Crystal & Symmetry & System & Method & Remark & Specific surface energy [J/m²] & experiment \\
\hline
hcp osmium (10$\bar{1}$0) & - & film 11.8 angstroms in thickness & rev-vdW-DF2 & doubtful: it includes the strain energy of another functional's geometry & 4.02 & - \\
tetragonal SrCa$_2$F$_6$ (100) & I4/mmm & film 3.9 angstroms in thickness & PET-MAD-S 1.6 (machine-learned potential) & - & 0.64 & - \\
tetragonal Hg$_2$MgS$_2$Se (100) & I$\bar{4}$m2 & film 4.2 angstroms in thickness & GGA-PBEsol & - & 0.28 & - \\
B2 cobalt monoaluminide (110) & - & film 22.2 angstroms in thickness & EAM (force field) & - & 2.84 & - \\
β-GaAlO$_3$ (100) & - & film 11.8 angstroms in thickness & GGA-PBE & - & 0.64 & - \\
monoclinic CoNiGeSi (001) & P2$_1$/m & film 11.7 angstroms in thickness & LDA & doubtful: it includes the strain energy of another functional's geometry & 2.10 & - \\
tetragonal Nb$_3$B$_2$ (100) & P4/mbm & film 6.2 angstroms in thickness & r2SCAN+rVV10 & doubtful: it includes the strain energy of another functional's geometry & 3.48 & - \\
ε-elemental iron (11$\bar{2}$0) & - & film 6.1 angstroms in thickness & EAM (force field) & - & 1.71 & Fe (δ, Im-3m): mean surface energy 2.22 J/m² (high temperature, printed temperature unit doubtful) \\
LuPd3 & Pm-3m & (111) surface, 6.9 Å film & GGA-PBE & doubtful: it includes the strain energy of another functional's geometry & 1.39 & - \\
alpha-quartz GeO2 & P3121 & (0001) surface, 5.7 Å film & LDA & doubtful: it includes the strain energy of another functional's geometry & 1.94 & - \\
HfZrAu4 & C2/m & (100) surface, 8.7 Å film & GGA-PBEsol & - & 1.77 & - \\
rhombohedral ordered CdSe$_{0.2}$Te$_{0.8}$ (11$\bar{2}$0) & R3m & film 4.5 angstroms in thickness & GGA-PBEsol & - & 0.23 & - \\